Crystal  Space group  Method  Remark  Enthalpy of mixing ΔH$_{mix}$ from the P4/mmm end members Mg$_3$BN$_3$ and Zn$_3$BN$_3$ [meV/atom]
MgZn5B2N6  I4/mmm  hybrid DFT (HSE06)  doubtful: it includes the strain energy of another functional's geometry  -14.48